Simulation summary

Calculations on hexagonal Cr3CuO8Sc (P63mc, No. 186) with PBE+U yield a theoretical k-mesh bandgap (can be wider than the actual bandgap, values under 0.1 eV given as 0) of 0.00 eV.
Calculations on orthorhombic Ni3Si6Ta2Zr (Immm, No. 71) with GGA-PBE yield a theoretical k-mesh bandgap (can be wider than the actual bandgap, values under 0.1 eV given as 0) of 0.00 eV.